Calculated properties

At the PBEsol level, As_Se (5-fold site) in Ba₂Se₃ in #109 (substituted fraction x = 1/18) (remark: doubtful: it relaxed to a cell whose proportions differ from the given one's by over 8%) shows a net spin magnetization integrated over the cell of 1 Bohr magnetons and a maximum site-projected spin moment of 0.281 Bohr magnetons. At the PBEsol level, dizirconium carbide in #164 shows a N(E) within ~0.4 eV of E_F of 0.831 states/eV per atom. According to HSE06, neutral V_O (next to 3 Mg and 1 Ti) in Mg₄TiSiO₈ in #12 (simulation box of 28 atoms) has a calculated max. energy gap near E_F of 2.783 eV and a calculated electronic gap between occupied and empty levels of 1.110 eV. According to PBEsol+DMFT, the (101) surface of V2Mn3Al in P4/mmm (8.2 Å film) has a calculated E_gap of 0.0 eV. According to HSE06, neutral V_Se (3-fold site) in BaCu₄Se₃ in #63 (simulation box of 32 atoms) has a calculated max. energy gap near E_F of 1.105 eV and a calculated electronic gap between occupied and empty levels of 1.105 eV. According to LDA, Cs3AlGa2Bi3H3 in R3 (remark: doubtful: the gap is so narrow that the bands may be inverted) has a hole eff. mass (directional harmonic avg.) of 0.042 m₀. At the HSE06 level, Hg_Cd in RuCd₂C₆N₆ in #162 (substituted fraction x = 1/6) shows a calculated max. energy gap near E_F of 3.478 eV and a calculated electronic gap between occupied and empty levels of 3.478 eV. At the HSE06 level, Au substituting for Pt in CrPtPd6 in P4/mmm (1 in 4) shows a ΔE_sub of -0.2 eV. According to r2SCAN, the cubic magnesium germanide(110) surface (t_film = 11.2 Å) has an electron affinity (EA) of 3.6 eV. According to N12-SX, the CdHg₂S₂Se(010) surface in #36 (t_film = 3.6 Å) has an ionization potential of 5.8 eV. At the SCAN+rVV10 level, HfTa₂MoC₃ in #160 (remark: doubtful: it includes the strain energy of another functional's geometry) shows a formation energy of -0.5 eV per atom. At the r2SCAN level, neutral Ge_Si in LaRu₂GeSi in #107 (simulation box of 25 atoms) shows a mean outward NN displacement Δr around the defect of 0.029 Å and a largest host-atom relaxation distance of 0.047 Å. At the HSE06 level, the Ta₆W₅Ru(001) surface in #71 (t_film = 20.3 Å) (remark: doubtful) shows a N(E) within ~0.2 eV of E_F of 0.514 states/eV per atom. At the r2SCAN level, neutral Sbᵢ in In₄PAs₂Sb in #115 (32-atom supercell, elemental reference states) (remark: doubtful) shows a formation enthalpy of 3.2 eV. According to SevenNet-l3i5 (machine-learned potential), the W₅Ir₄Ni(110) surface in #123 (t_film = 5.8 Å) has a surface formation energy of 2.9 J/m^2. At the PBEsol level, Ag₂Zn₂TeO₆ in #12 shows a lowest q = 0 optical phonon frequency ν_opt (minus sign if imaginary) of 57.38 cm⁻¹.